First-principles data

- orthorhombic In$_2$GaBSb$_4$ in Pmm2: r2SCAN+SOC density of states within about 0.4 eV of the Fermi level 0.064 states/eV per atom
- AlB2-type YB$_2$ in P6/mmm, Ga-on-B substitution (GaB), sublattice concentration 1/16: HSE06 density of states within about 0.4 eV of the Fermi level 0.247 states/eV per atom
- orthorhombic Ta$_3$W$_3$Mo$_2$ in Amm2, neutral vacancy on the Ta sublattice (VTa) (next to 2 Mo, 2 Ta and 4 W), simulation box of 32 atoms: HSE06 density of states within about 0.4 eV of the Fermi level 0.532 states/eV per atom
- triclinic Rb$_4$Fe$_2$S$_5$ in P-1: PBEsol (remark: not the ground state) density of states within about 0.4 eV of the Fermi level 0.461 states/eV per atom, spin polarisation near the Fermi level 19.77 %, largest spin moment on one atom 2.851 μB
- TiPd2 in I4/mmm: r2SCAN+SOC density of states within about 0.4 eV of the Fermi level 0.591 states/eV per atom
- rhombohedral K$_4$PtP$_2$ in R-3m, neutral vacancy on the P sublattice (VP), simulation box of 28 atoms: HISS density of states within about 0.4 eV of the Fermi level 0.488 states/eV per atom
- orthorhombic Sc$_8$C$_4$S$_2$TeSe in Imm2: r²SCAN density of states within about 0.4 eV of the Fermi level 0.130 states/eV per atom, energy of mixing from Sc4C2SSe and Sc4C2STe in the P-6m2 structure 13.06 meV/atom
- monoclinic ScFe$_6$Ga$_6$ in C2/m, Si-on-Ga substitution (SiGa) (site 2 of 3), sublattice concentration 1/12: PBEsol (remark: doubtful: it relaxed to a cell whose proportions differ from the given one's by over 8%) density of states within about 0.4 eV of the Fermi level 0.581 states/eV per atom, spin polarisation near the Fermi level -26.72 %, net spin moment of the cell 20.05 μB, largest spin moment on one atom 1.833 μB